{"compound": "metathesis reaction Ti(CH3)3Cl + Al(CH3)3 → Ti(CH3)4 + Al(CH3)2Cl in the gas phase", "method": "ωB97X-D3(BJ)", "length of the reacting Ti–Cl bond in the first reactant [angstrom]": 2.21, "Ti–Cl Mayer bond order in the first reactant (reacting bond)": 1.05, "q(Ti) (Hirshfeld, reactant 1) [e]": 0.52, "R_Al–C (reacting bond in reactant 2) [angstrom]": 1.96, "Mayer bond order of the reacting Al-C bond in the second reactant": 1.05, "Hirshfeld charge on Al in the second reactant [e]": 0.59}